Computed values

| crystal | case | functional | remark | ⁷⁵As NQCC [MHz] | quadrupolar asymmetry parameter η_Q |
|---|---|---|---|---|---|
| gallium monoarsenide | Ga–vacancy defect pair (Ga_As–V_As), charge +2, spin 1/2, about Cs symmetry, nucleus: As with 4 Ga at 2.43 to 2.46 Å, 4.02 Å from the atom with the most spin, mean of 2 alike | HSE06 | probably depends on the cell's size; rough, as it's sensitive to the k-mesh | -9.68 | 0.32 |